Calculations on a T-phase (P42/nmc) HfO2 (101) film with 8 layers of metal ions and vacuum on both sides (planes indexed in a 3.6 Å × 3.6 Å × 5.2 Å cell, no surface passivation, after in-plane cell relaxation, using pre-relaxation areas) with r2SCAN+rVV10 (remark: not checked against measurements; the film left that phase as it relaxed, and what it became depends on the search; the k-mesh can miss a band edge) yield a two-surface average ionization energy (IE) of 7.15 eV, an electron affinity E_vac − EC (avg. of both sides) of 2.36 eV and a calculated band-gap energy (counting any surface states) of 4.79 eV. With one-shot HSE06 on r2SCAN+rVV10 orbitals and geometries, we obtain for a free-standing cubic (P-43m) ZrO2(111) slab with 5 cation layers (pristine surface, fixed symmetry) (remark: this method missed its lab check; keeps its phase only while its symmetry is held; the k-mesh can miss a band edge) an IP (bulk VBM, higher-vacuum-level side) of 8.38 eV and an ionisation potential from the bulk valence band maximum at the lower-vacuum-level face of 8.30 eV.